## electron-induced heterolytic cleavage NbO2Cl → NbO2⁺ + Cl⁻ in the gas phase
ωB97M-V//ωB97X-D3(BJ) results
remark: not checked against measurements
thermochemical threshold energy at 0 K: 8.95 eV